DFT results

PBE gives SnSiO₄ [C2] a mean atomic volume of 18.5 Å³ per atom.